Formula, Case, Functional, Remark, ⁶⁷Zn quadrupole coupling constant (C_Q) [MHz]
amorphous InGaZnO4 of low density (4.75 g/cm³), "Zn atom (bonded to 4 O at 1.93 to 2.07 Å), defect-free, quenched sample 3", r2SCAN with semicore states, such values missed their lab check; a learned potential made the glass, 18.7